Computed values

- MgPt2In in Cmcm: SevenNet-0 (machine-learned potential) formation energy from the elements -0.66 eV per atom
- Al2SnI6 in R3: SevenNet-0+D3(BJ) (machine-learned potential) formation energy from the elements -0.85 eV per atom
- Hg2PdCu3 in P-3m1: HSE06 formation energy from the elements -0.08 eV per atom
- YAlF6 in Fm-3m: TM formation energy from the elements -3.89 eV per atom